Simulation summary

bare CoSi2(111), ending in a Si-Co-Si trilayer, Si atom (in C6H18N3Si; bonded to 3 N, and to Co of the surface) of reacted SiH(NMe2)3 (split into C6H18N3Si (on Co and Si) and H (on Co)), coverage 0.91 per nm² / r²SCAN on r²SCAN+rVV10 geometries (remark: other products may be lower) / ground-state Bader charge of Si 2.13 e / Bader charge of Si with the core hole (hole charge included) 1.61 e / screening electrons gained by the adsorbate with the core hole (Bader count, which overstates charge transfer) 0.99
OH- and H-passivated Si(100)-2×1 (one of each per dimer, OH lining one side of the row and H the other), surface Si atom (bonded to H and 2 Si, and to C of the adsorbate; 1.4 Å below the adsorbate-free surface's top heavy atom) beside reacted hexafluoroacetylacetone (enol) (inserted into a surface Si-Si bond), adsorbed at a surface density of 0.85 × 10¹⁴ per cm² / r²SCAN on r²SCAN+rVV10 geometries (remark: other products may be lower) / ground-state Bader charge of Si 1.17 e / Bader charge of Si with the core hole (hole charge included) -0.04 e
0.25 ML O(fcc)/Ir(111)-(2×2), Si atom (in H4NSi3; bonded to 2 H and N, and to 2 Ir of the surface) of reacted trisilylamine (split into H4NSi3 (on Ir and O) and 5 × H (on Ir)), adsorbed at a surface density of 0.98 × 10¹⁴ per cm² / r²SCAN on r²SCAN+rVV10 geometries (remark: other products may be lower) / ground-state Bader charge of Si 2.41 e / Bader charge of Si with the core hole (hole charge included) 1.52 e / screening electrons gained by the adsorbate with the core hole (Bader count, which overstates charge transfer) 1.20
low quartz (silica), fluorine atom occupying an oxygen lattice site (F_O), charge +1, atom: Si with 3 O at 1.57 to 1.58 Å and 1 F at 1.77 Å, 1.8 Å from the defect / r²SCAN / ground-state Bader charge of Si 3.23 e / change in Si Bader charge relative to the perfect crystal 0.00 e
beta-Si3N4 [P63/m], Os on Si's site, charge 0, atom: Si with 4 N at 1.69 to 1.75 Å, 3.0 Å from the defect / r²SCAN / ground-state Bader charge of Si 3.09 e / change in Si Bader charge relative to the perfect crystal 0.01 e
bare NiSi(010), in the setting Pnma, whose b is the shortest axis, surface Si atom (bonded to 4 Ni and Si, and to Br of the adsorbate; 0.1 Å above the adsorbate-free surface's top heavy atom; one of 2 alike) beside reacted Br2 (split into 2 × Br (on Si)), coverage 0.89 per nm² / r²SCAN on r²SCAN+rVV10 geometries (remark: the thin slab distorts; the surface is metastable, as it has a lower form; other products may be lower) / ground-state Bader charge of Si 0.79 e / Bader charge of Si with the core hole (hole charge included) -0.08 e
4H-silicon carbide, nitrogen atom occupying a carbon lattice site (N_C), 4H polytype, charge +1, on the C site with 4 Si at 1.88 to 1.90 Å, atom: Si with 3 C at 1.86 to 1.87 Å and 1 N at 1.91 Å, 1.9 Å from the defect / r²SCAN / ground-state Bader charge of Si 2.77 e / change in Si Bader charge relative to the perfect crystal 0.03 e
an extra Si atom in amorphous WSi2, relaxed from the largest voids, mean over sites / r²SCAN (remark: a learned potential made the glass) / q_Bader(Si) at the energy minimum -0.06 e / Bader volume of Si at its equilibrium site 14.4 Å3 / magnetic moment of Si at rest 0.0 μ_B / nearest-neighbor distance of Si in the relaxed structure 2.38 Å
cubic yttrium oxide, silicon atom occupying an yttrium lattice site (Si_Y), charge -1, on the Y site with 6 O at 2.25 to 2.33 Å, atom: Si with 3 O at 1.70 to 1.71 Å and 3 Y at 2.90 to 3.01 Å, part of the defect / r²SCAN / ground-state Bader charge of Si 1.84 e
bare AlN(10-10), Si atom (bonded to 2 N and 2 C) of intact adsorbed SiMe2(NMe2)2, coverage 1.08 per nm² / r²SCAN on r²SCAN+rVV10 geometries (remark: at best metastable, as a reacted form is lower) / ground-state Bader charge of Si 2.88 e / Bader charge of Si with the core hole (hole charge included) 2.19 e / screening electrons gained by the adsorbate with the core hole (Bader count, which overstates charge transfer) 0.15
orthorhombic disilicon dinitride oxide [Cmc21, orthorhombic], fluorine atom occupying an oxygen lattice site (F_O), charge +1, atom: Si with 3 N at 1.68 to 1.69 Å and 1 F at 1.79 Å, 1.8 Å from the defect / r²SCAN / ground-state Bader charge of Si 3.10 e / change in Si Bader charge relative to the perfect crystal -0.03 e
clean TiN(100), Si atom (bonded to 3 H and N, and to N of the surface) of intact adsorbed SiH3(NiPr2), adsorbed at a surface density of 0.86 × 10¹⁴ per cm² / r²SCAN on r²SCAN+rVV10 geometries / ground-state Bader charge of Si 2.84 e / Bader charge of Si with the core hole (hole charge included) 2.11 e / screening electrons gained by the adsorbate with the core hole (Bader count, which overstates charge transfer) 0.72
Si0.5Ge0.5(100)-2×1 with 1 ML of H (one on every dimer atom), surface Si atom (bonded to H, Si and Ge, and to Cl of the adsorbate; level with the adsorbate-free surface's top heavy atom) beside reacted Cl2 (split into Cl (on Ge) and Cl (on Si)), adsorbed at a surface density of 0.82 × 10¹⁴ per cm² / r²SCAN on r²SCAN+rVV10 geometries (remark: one random arrangement of the alloy; other products may be lower) / ground-state Bader charge of Si 1.36 e / Bader charge of Si with the core hole (hole charge included) 0.44 e
Ru(0001), with a quarter layer of O in hcp hollows (2×2), Si atom (in ClHSi; bonded to H and Cl, and to O and Ru of the surface) of reacted SiH2Cl2 (split into ClHSi (on O and Ru), H (on Ru) and Cl (on Ru)), coverage 0.99 per nm² / r²SCAN on r²SCAN+rVV10 geometries (remark: other products may be lower) / ground-state Bader charge of Si 2.28 e / Bader charge of Si with the core hole (hole charge included) 1.53 e / screening electrons gained by the adsorbate with the core hole (Bader count, which overstates charge transfer) 1.25
cubic zirconium nitride [Fm-3m, cubic], silicon atom occupying a zirconium lattice site (Si_Zr) / r²SCAN / partial charge on silicon from Bader analysis 2.73 e / local magnetic moment on Si 0.0 μ_B / relaxation volume -6.3 Å3 / minimum Si-N distance 2.02 Å
bare amorphous InGaZnO4 substrate, Si atom (bonded to 4 O, and to O of the surface) of intact adsorbed Si(OEt)4, adsorbed at a surface density of 0.86 × 10¹⁴ per cm² / r²SCAN on r²SCAN+rVV10 geometries (remark: one small patch, and a learned potential made the glass; at best metastable, as a reacted form is lower) / ground-state Bader charge of Si 3.21 e / Bader charge of Si with the core hole (hole charge included) 3.34 e / screening electrons gained by the adsorbate with the core hole (Bader count, which overstates charge transfer) 0.28
clean (001) face of TiSi2 in the C54 structure, surface Si atom (bonded to 2 Si and 4 Ti, and to S of the adsorbate; 0.2 Å above the adsorbate-free surface's top heavy atom) beside reacted SF6 (split into F3S (on Si) and 3 × F (on Ti)), adsorbed at a surface density of 0.64 × 10¹⁴ per cm² / r²SCAN on r²SCAN+rVV10 geometries (remark: the thin slab distorts; the surface is metastable, as it has a lower form; other products may be lower) / ground-state Bader charge of Si -0.26 e / Bader charge of Si with the core hole (hole charge included) -0.85 e
pristine (0001) facet of α-phase Al2O3, Si atom (in Br3Si; bonded to 3 Br, and to 3 O and Al of the surface) of reacted SiBr4 (split into Br3Si (on Al and O) and Br (on Al)), adsorbed at a surface density of 0.73 × 10¹⁴ per cm² / r²SCAN on r²SCAN+rVV10 geometries (remark: other products may be lower) / ground-state Bader charge of Si 2.82 e / Bader charge of Si with the core hole (hole charge included) 2.32 e / screening electrons gained by the adsorbate with the core hole (Bader count, which overstates charge transfer) 0.55
clean RuAl(110), Si atom (bonded to 4 C) of intact adsorbed SiMe4, adsorbed at a surface density of 1.00 × 10¹⁴ per cm² / r²SCAN on r²SCAN+rVV10 geometries / ground-state Bader charge of Si 2.79 e